FeSi-type RuSi in P213, (001) surface, 7.1 Å film | DFT (LDA) (remark: doubtful: it includes the strain energy of another functional's geometry) | specific surface energy: 2.55 J m-2
fcc nickel(311) slab, 9.4 Å thick | MACE-MPA-0 (machine-learned potential) | specific surface energy: 3.18 J m-2 [observed: Ni (Fm-3m): mean surface energy 2.28 J/m² (solid-vapor surface)]
YLuN2 in P4/mmm, (110) surface, 4.7 Å film | PET-OMat-S (machine-learned potential) | specific surface energy: 1.01 J m-2
PtCu2(110) slab in Immm, no. 71, 10.9 Å thick | DFT-r2SCAN (remark: doubtful: it includes the strain energy of another functional's geometry) | specific surface energy: 1.54 J m-2
HfTaSi(010) slab in Amm2, no. 38, 3.5 Å thick | DFT-PBEsol (remark: doubtful: it includes the strain energy of another functional's geometry) | specific surface energy: 2.29 J m-2
silver gallium oxide(11-20) slab in P3m1, no. 156, 7.7 Å thick | DFT-PBE (remark: doubtful: it includes the strain energy of another functional's geometry) | specific surface energy: -0.23 J m-2
Sc2AlN3(10-10) slab in P-3m1, no. 164, 10.8 Å thick | DFT (LDA) (remark: doubtful: it includes the strain energy of another functional's geometry) | specific surface energy: 3.34 J m-2
ordered Hf0.5Zr0.5Si(010) slab in Pmc2_1, no. 26, 10.5 Å thick | DFT-PBEsol | specific surface energy: 2.53 J m-2
GaAl2As3(100) slab in I-4m2, no. 119, 4.0 Å thick | PET-OMat-S (machine-learned potential) | specific surface energy: 0.53 J m-2
CsCl-type cesium iodide(110) slab in Pm-3m, no. 221, 15.9 Å thick | PET-OMAD-S (machine-learned potential) | specific surface energy: 0.11 J m-2
SnHfS3 in Pnma, (010) surface, 5.5 Å film | PET-MAD-S 1.6 (machine-learned potential) | specific surface energy: 0.64 J m-2
ordered AlP0.75As0.25(010) slab in Cm, no. 8, 7.8 Å thick | PBE+D3(BJ) (remark: doubtful: it includes the strain energy of another functional's geometry) | specific surface energy: 1.14 J m-2
TiSnS4(110) slab in Imma, no. 74, 10.0 Å thick | DFT-r2SCAN (remark: doubtful: it includes the strain energy of another functional's geometry) | specific surface energy: 0.33 J m-2
wurtzite ZnTe in P63mc, (11-20) surface, 8.6 Å film | PET-OMat-S+D3(BJ) (machine-learned potential) | specific surface energy: 0.41 J m-2 [observed: ZnTe (F-43m): surface energy 0.56 J/m² ((110) face, fracture energy, fracture experiments)]
antifluorite Li2S in Fm-3m, (110) surface, 10.1 Å film | DFT-r2SCAN | specific surface energy: 0.59 J m-2
WP2 in Cmc21, (010) surface, 11.1 Å film | DFT-PBE | specific surface energy: 1.43 J m-2